Calculated properties

Compound, Space group, System, Method, Remark, Volume [Å³/atom]
AlSnSeS, Ima2, -, hybrid DFT (HSE06), -, 25.3
Ga2AlP3, I-4m2, at 1.5 GPa, DFT-PBEsol, -, 19.9
Ta2NbCN2, Pm, -, HISS+SOC, -, 11.4
orthorhombic Sn2ZnMgO6, Imm2, -, rigid-ion Morse (force field), doubtful: it relaxed to a cell whose proportions differ from the given one's by over 8%, 16.7
tetragonal ordered Mg0.2Zn0.8Te, I-4m2, -, DFT-PBEsol, -, 29.0
rhombohedral In4ZnSb4S, R3m, -, PET-OMat-S (machine-learned potential), -, 33.7
monoclinic Be2AgNaSb2, C2/m, -, DFT-PBEsol, -, 20.1
PtPdCoNi3, R3m, -, DFT (r2SCAN), -, 12.2